Task: estimate the the study of adsorption in HSE06 (starting from r2SCAN's structures) result for the MgNiP₂O₇ (110) surface (C2) (remark: on one of two sides that nearly tie).
Answer: H₂O adsorption energy (HSE06) -0.94 eV and CO adsorption energy minus H₂O adsorption energy with the HSE06 hybrid functional 0.42 eV

Q: What does the study of adsorption in HSE06 (starting from r2SCAN+rVV10's structures) give for the Li₂ThI₆ (101̄0) surface (P3̄1c) (slab: large)?
A: The H₂O adsorption energy (HSE06) is -0.72 eV.

Task: estimate the the study of adsorption in HSE06 (starting from r2SCAN's structures) result for the KAgSc₂V₄O₁₄ (100) surface (P2₁) (slab: large).
Answer: H₂O adsorption energy (HSE06) -0.77 eV

Task: estimate the the study of adsorption in HSE06 (starting from r2SCAN's structures) result for the Ba₄IrO₇ (001) surface (P1̄).
Answer: H₂O adsorption energy (HSE06) -0.68 eV

Task: estimate the the study of adsorption in HSE06 (starting from r2SCAN's structures) result for the CoGa₅O₉ (100) surface (C2/m).
Answer: H₂O adsorption energy (HSE06) -0.95 eV, NH₃ adsorption energy (HSE06) -1.42 eV and H₂O adsorption energy minus NH₃ adsorption energy with the HSE06 hybrid functional 0.48 eV

Task: estimate the the study of adsorption in HSE06 (starting from r2SCAN's structures) result for the CaGe(BO₃)₂ (011̄8) surface (R3̄c).
Answer: H₂O adsorption energy (HSE06) -0.85 eV

Task: estimate the the study of adsorption in HSE06 (starting from r2SCAN's structures) result for the Pb₂BeSi₂O₇ (001) surface (P4̄2₁m).
Answer: H₂O adsorption energy (HSE06) -0.45 eV

Q: What does the study of adsorption in HSE06 (starting from r2SCAN's structures) give for the rutile PdF₂ (101) surface (slab: large)?
A: The H₂O adsorption energy (HSE06) is -0.94 eV.